Computed values

r2SCAN predicts that an O atom (bonded to 2 Ga and 2 Zn; 3.80 Å from the defect) at an O vacancy (charge 0; the missing O was bonded to 2 In and 2 Zn; nearest metals In at 1.7 Å, Zn at 1.9 Å, In at 2.1 Å, Zn at 2.1 Å and Ga at 3.4 Å) in InGaZnO4 (amorphous, low density, 5.24 g/cm³) (remark: such values missed their lab check; a learned potential made the glass) has a ¹⁷O quadrupolar coupling constant C_Q of -2.89 MHz and an asymmetry parameter η of the electric field gradient tensor of 0.45.